Calculated properties

ZrTiGeS6 (P3m1) by GW (G₀W₀@HSE06) → calculated E_g 1.23 eV
Cu2Mg2Ba (No. 139) by PBEsol → average DOS within approximately ±0.2 eV of the Fermi level 0.575 states/eV per atom, arithmetic mean of the Voigt and Reuss shear moduli 16.94 GPa, isotropic Young's modulus in the Voigt–Reuss–Hill (VRH) scheme 44.75 GPa, C11 58.92 GPa, C12 31.39 GPa, C13 33.15 GPa
InKCl3 (No. 146), -0.5% biaxial strain in the (0001) plane by r2SCAN → static relative permittivity 9.5
InCdPSe (No. 160) by PBEsol on HSE06 bands with spin–orbit coupling → electron mobility averaged over all directions at 300 K 1857 cm²/Vs, mobility of electrons within the basal plane at T = 300 K 1922 cm²/Vs, μ_e along c at 300 K 1727 cm²/Vs, hole mobility at 300 K averaged over x, y and z 103.4 cm²/Vs, hole drift mobility μ_p (⊥ c, T = 300 K) 125.3 cm²/Vs, hole mobility parallel to c at T = 300 K 59.66 cm²/Vs
ordered Mg0.6Zn0.4O (No. 139), +5.4% shear strain between [001] and [100] by PBEsol → E_strain 9.952 meV per atom, σ_shear 6.199 GPa
InPd2 (No. 2) by SCAN+rVV10 → calculated E_g 0.00 eV
Zr2Sn3S4Se6 (P3m1) by PET-OMat-S+D3(BJ) (machine-learned potential) → bulk modulus B_0 36 GPa
Ga6N2P2BiSb (P1) by r2SCAN → calculated E_g 0.00 eV
InAu9Sb2 (No. 164) by MACE-MPA-0 (machine-learned potential) (remark: without LO-TO splitting) → highest Γ-point phonon frequency 121 cm⁻¹
Sc3Cd3As3SeS2 (No. 8) by r2SCAN → highest Gamma-point phonon wavenumber of the calculated cell 330.2 cm⁻¹, energy relative to the composition-weighted average of CdScAsS and CdScAsSe in their R3m forms -0.075 meV per atom
HfSnSi2O8 (No. 12) by LDA → calculated E_g 3.03 eV
MoTa4 (No. 87) by r²SCAN+rVV10 → average DOS within approximately ±0.2 eV of the Fermi level 0.986 states/eV per atom
AlGa2InP3Sb (No. 8) by PET-OMAD-S (machine-learned potential) → bulk modulus B_0 67 GPa
Mg2Zn2SeTe3 (Cm) by PBEsol (remark: doubtful) → static relative permittivity 9.7
Pt3S4O2 (No. 146) by HSE06+D3(BJ) → bulk modulus B_0 73 GPa
AuAgRhSc (No. 47) by LDA (remark: doubtful: it includes the strain energy of another functional's geometry) → ΔE_f -0.61 eV per atom
Pb2Ge2S3Se (No. 166) by PBEsol → mean atomic volume 22.9 Å³/atom
Fe2Pt5Pd (No. 139) by r²SCAN+rVV10 (remark: not the ground state) → mean atomic volume 14.5 Å³/atom
Al3Ni4Nb2Ge3 (No. 139), at 20 GPa by r2SCAN → a-axis length 3.912 angstrom, unit-cell parameter c 19.09 angstrom, volumetric mass density 8.175 g/cm^3, average nearest-neighbor distance ⟨d_NN⟩ 2.463 angstrom, minimum first-shell distance around Nb 2.748 angstrom, longest center-to-vertex distance in the Nb coordination polyhedron 2.784 angstrom
HgLaMg2P3 (No. 194) by r2SCAN → mean atomic volume 24.1 Å³/atom
Al2BP3 (I-4m2), +2.25% shear strain between [001] and [110] by r2SCAN → E_strain 2.146 meV per atom, σ_shear 1.758 GPa
ZrP2 (No. 191) by CHGNet 0.3.0 (machine-learned potential) (remark: without LO-TO splitting) → highest Γ-point phonon frequency 173 cm⁻¹
ordered Mg0.75Zn0.25S (No. 215) by r2SCAN → mean atomic volume 21.9 Å³/atom
Cu2CdGeS2Se2 (Fmm2) by HSE06 → speed of sound (shear waves, polycrystal) 2.301 km s⁻¹, Θ_D (elastic) 275.0 K